monoclinic HfO2 (space group No. 14), H-for-O substitution, 4e Wyckoff site with mixed coordination by hafnium (3) and oxygen (1), ⟨d⟩ = 2.19 Å over all neighbours
functional: DFT (r2SCAN)
distance from the H atom to its nearest neighbour, Hf (charge 0): 2.07 Å
displacement of the H atom from the lattice site (charge 0): 0.09 Å
distance from the H atom to its nearest neighbour, Hf (charge -1): 2.03 Å
displacement of the H atom from the lattice site (charge -1): 0.41 Å